When an O atom (bonded to 2 Ga and 1 Zn at 1.82 to 1.95 Å) in non-crystalline Ga-Zn oxide of metal composition Ga:Zn = 1:2 (defect-free, quenched sample 3) is calculated with r2SCAN with semicore states (remark: such values missed their lab check; a learned potential made the glass), the ¹⁷O quadrupole coupling C_Q (eQV_zz/h) is 4.85 MHz. When an O atom (bonded to 3 Ga at 1.88 to 2.00 Å) in non-crystalline Ga-Zn oxide of metal composition Ga:Zn = 5:1 (defect-free, quenched sample 8) is calculated with r2SCAN with semicore states (remark: such values missed their lab check; a learned potential made the glass), the ¹⁷O quadrupole coupling C_Q (eQV_zz/h) is 4.89 MHz. We ran r2SCAN with semicore states on an O atom (bonded to 1 Ga and 2 Zn at 1.83 to 1.98 Å) in a-In–Ga–Zn–O with cation ratio In:Ga:Zn = 2:3:1 (defect-free, quenched sample 8) (remark: such values missed their lab check; a learned potential made the glass) and found that its ¹⁷O quadrupole coupling C_Q (eQV_zz/h) is 3.66 MHz. We ran LAK on r2SCAN geometries on an O atom (bonded to 2 In and 2 Zn at 1.97 to 2.27 Å) in amorphous In-Zn oxide (In:Zn = 5:1) (defect-free, quenched sample 3) (remark: such values missed their lab check; a learned potential made the glass) and found that its ¹⁷O quadrupole coupling C_Q (eQV_zz/h) is -2.49 MHz.